Simulation summary

Ba8AgAs5 [I-4, no. 82]; r²SCAN+rVV10; volume: 35.3 Å³/atom
NiZrBr6 [P-31m]; r²SCAN+U+rVV10; volume: 29.4 Å³/atom
Ta3WRu [Cmcm]; r2SCAN meta-GGA; volume: 16.6 Å³/atom
Pb(IO3)2 [Pbcn]; r²SCAN+rVV10; volume: 15.4 Å³/atom